WSSe in Imm2, sheet, 2 layers; r²SCAN+rVV10; hole effective mass (harmonic mean over directions): 0.992 m_0
Sb2S3 in Pnma; PBE+D3; hole effective mass (harmonic mean over directions): 0.902 m_0
LiZnPTeSe$_{3}$ in P1, #1; rev-vdW-DF2; hole effective mass (harmonic mean over directions): 0.613 m_0; alloy formation enthalpy from the I$\bar{4}$ parent compounds LiZnPTe$_{4}$ and LiZnPSe$_{4}$: 5.607 meV per atom
2H-tungsten telluride, 2D sheet, 1 layer; PBE+SOC; hole effective mass (harmonic mean over directions): 0.304 m_0
Cs6O2ICl in P-6m2; PBE+D3 (remark: doubtful); hole effective mass (harmonic mean over directions): 3.500 m_0
SnSi$_{5}$C$_{6}$ in Cm, #8; mBJ (remark: doubtful); hole effective mass (harmonic mean over directions): 0.800 m_0
Mg$_{2}$Zn$_{3}$CdO$_{6}$ in Cm, #8; PBEsol; hole effective mass (harmonic mean over directions): 0.627 m_0; alloy formation enthalpy from the Cm parent compounds MgZn$_{2}$O$_{3}$ and MgCd$_{2}$O$_{3}$: 11.54 meV per atom
ScAl$_{2}$InN$_{4}$ in Cmmm, #65; optB88-vdW (remark: doubtful); hole effective mass (harmonic mean over directions): 0.532 m_0